[revPBE] CsCl-type LiAg (110) surface, 11.2 Å slab: surface formation energy = 0.63 J/m²
[GGA-PBE] t-hafnium(IV) oxide (100) surface, 8.9 Å slab (remark: doubtful: it includes the strain energy of another functional's geometry): surface formation energy = 1.43 J/m²
[GGA-PBEsol] B2 MnRh (110) surface, 16.9 Å slab: surface formation energy = 2.28 J/m²
[PET-MAD-S 1.6+D3(BJ) (machine-learned potential)] LiAlO2 (P41212), (001) surface, 4.7 Å film: surface formation energy = 2.03 J/m²
[r²SCAN] Mg3STe2 (P3m1), (11-20) surface, 4.4 Å film (remark: doubtful: it includes the strain energy of another functional's geometry): surface formation energy = 0.31 J/m²
[PET-MAD-S 1.6 (machine-learned potential)] ordered Ga₀.₂Al₀.₈As₀.₈Sb₀.₂ (11-20) surface (#160), 8.2 Å slab: surface formation energy = 0.75 J/m²
[GGA-PBEsol] ordered LiTa₀.₅Nb₀.₅O₃ (010) surface (#38), 9.8 Å slab: surface formation energy = 0.21 J/m²
[GGA-PBE] α-quartz silicon(IV) oxide (0001) surface, 9.2 Å slab: surface formation energy = 2.22 J/m²; vs experiment: SiO2 (quartz, P3121): mean surface energy = 0.78 J/m² (powder)
[GGA-PBE] zinc tantalate (ZnTa₂O₆) (#5), (001) facet, 5.8 Å slab (remark: doubtful: it includes the strain energy of another functional's geometry): surface formation energy = 1.02 J/m²
[LDA] In3NAs2 (P3m1), (11-20) surface, 6.0 Å film: surface formation energy = 0.56 J/m²
[GGA-PBEsol] CoNiB (010) surface (#46), 7.4 Å slab: surface formation energy = 3.26 J/m²
[MACE-MPA-0 (machine-learned potential)] ordered AlP₀.₂₅As₀.₅Sb₀.₂₅ (11-20) surface (#160), 10.2 Å slab: surface formation energy = 0.58 J/m²
[GGA-PBE] CsRb₄Ca₂As₃ (100) surface (#139), 5.5 Å slab: surface formation energy = 0.19 J/m²
[GGA-PBE] In2PSb (R3m), (11-20) surface, 8.9 Å film: surface formation energy = 0.35 J/m²
[GGA-PBEsol] copper (Cu) (#225), (110) facet, 8.8 Å slab: surface formation energy = 1.88 J/m²; vs experiment: Cu (Fm-3m): mean surface energy = 1.65 J/m² (solid-vapor)
[GGA-PBE] BaWO4 (I41/amd), (110) surface, 5.7 Å film: surface formation energy = 0.45 J/m²
[GGA-PBE] ScInGa₂O₆ (10-10) surface (#164), 11.5 Å slab (remark: doubtful: it includes the strain energy of another functional's geometry): surface formation energy = 0.82 J/m²
[optB88-vdW] VNbO4 (Imm2), (100) surface, 8.0 Å film (remark: doubtful: it includes the strain energy of another functional's geometry): surface formation energy = 0.67 J/m²
[PET-MAD-S 1.6 (machine-learned potential)] Nb₂WRuN₃ (100) surface (#44), 6.3 Å slab: surface formation energy = 1.81 J/m²
[GGA-PBE] CaV2As2 (P-3m1), (11-20) surface, 7.9 Å film: surface formation energy = 1.15 J/m²
[GGA-PBEsol] rock-salt zirconium(III) nitride (110) surface, 14.5 Å slab: surface formation energy = 2.89 J/m²
[PET-MAD-S 1.6 (machine-learned potential)] HfZrC2 (R-3m), (11-20) surface, 9.9 Å film: surface formation energy = 3.60 J/m²
[GGA-PBE] Be₃ZnO₄ (010) surface (#38), 17.0 Å slab: surface formation energy = 1.09 J/m²
[PET-OMat-S (machine-learned potential)] Pb₂SnSeTe₂ (100) surface (#44), 6.7 Å slab: surface formation energy = 0.42 J/m²